An O atom (bonded to 2 Ga and 1 Zn at 1.82 to 1.96 Å) in a-InGaZnO4 (low density, 5.53 g/cc) (defect-free, quenched sample 5) was studied in r2SCAN with semicore states (remark: such values missed their lab check; a learned potential made the glass), where its ¹⁷O quadrupolar coupling constant C_Q equals 5.14 MHz.